Calculated properties

Calculations on Tl3Sc3ZrTe8 (R-3m) with r²SCAN+rVV10 yield a field gradient Vzz (Tl) of -5.31 ×10²¹ V/m², a field gradient's asymmetry (Tl) of 0.09, a field gradient Vzz (Sc) of -0.75 ×10²¹ V/m², a field gradient's asymmetry (Sc) of 0.71, a quadrupole coupling size (Sc) of 3.97 MHz and a highest NQR line (Sc) of 0.805 MHz. Calculations on YRh4Si2 (Pnma) with DFT-r2SCAN yield a field gradient Vzz (Y) of 1.84 ×10²¹ V/m² and a field gradient's asymmetry (Y) of 0.43. With r²SCAN+rVV10, we obtain for Rb2Cd2PdCl8 (C2/m) a field gradient Vzz (Rb) of -2.57 ×10²¹ V/m², a field gradient's asymmetry (Rb) of 0.03, a quadrupole coupling size (Rb) of 8.30 MHz, a highest NQR line (Rb) of 4.15 MHz, a field gradient Vzz (Cd) of -15.5 ×10²¹ V/m² and a field gradient's asymmetry (Cd) of 0.91. Calculations on SrAtF (P4/nmm) with r²SCAN+rVV10 yield a field gradient Vzz (F) of -0.57 ×10²¹ V/m² and a field gradient's asymmetry (F) of 0.00.